DFT results

crystal	symmetry	system	functional	remark	initial-state Cd 3d BE shift vs. pristine bulk (one atom, 2.0 Å from defect center) [eV]	average change in cadmium 3d binding energy from its perfect-crystal value for 2 atoms 3.5 Å from the defect center (initial-state approximation) [eV]	average change in cadmium 3d binding energy from its perfect-crystal value for 2 atoms 3.6 Å from the defect center (initial-state approximation) [eV]	average change in tellurium 3d binding energy from its perfect-crystal value for 2 atoms 3.8 Å from the defect center (initial-state approximation) [eV]	Cd 3d binding energy shift from the defect-free crystal in the initial-state approximation, for one atom 4.9 Å from the defect centre (lower value of 2 site types at this distance) [eV]	initial-state chemical shift of the cadmium 3d binding energy, referenced to the perfect lattice, for the atom with the higher value of 2 distinct kinds lying 4.9 Å from the centre of the defect [eV]
zinc-blende CdTe	F-43m	As on Te's site next to Cl on Te's site, charge 0	r²SCAN	such values missed their lab check, which had only other elements	-0.05	-0.29	0.18	0.01	-0.33	0.22